Computed values

r2SCAN+U predicts that YZn3Mn4O12 [Im-3] has an absorption cross section per unit volume of a small sphere in water from 400 to 700 nm of 11 μm²/μm³ and an absorption cross section per unit volume of a small sphere in water from 700 to 1350 nm of 4.6 μm²/μm³.

r2SCAN meta-GGA gives YCu2S3 [C2/m] an absorption cross section per unit volume of a small sphere in water from 400 to 700 nm of 7.1 μm²/μm³ and an absorption cross section per unit volume of a small sphere in water from 700 to 1350 nm of 15 μm²/μm³.

r2SCAN meta-GGA predicts that Mg2Ag2Au3 [C2/m] has an absorption cross section per unit volume of a small sphere in water from 400 to 700 nm of 25 μm²/μm³ and an absorption cross section per unit volume of a small sphere in water from 700 to 1350 nm of 1.7 μm²/μm³.

r2SCAN meta-GGA predicts that Sr2CaPd7B2 [R-3m] has an absorption cross section per unit volume of a small sphere in water from 400 to 700 nm of 21 μm²/μm³ and an absorption cross section per unit volume of a small sphere in water from 700 to 1350 nm of 6.3 μm²/μm³.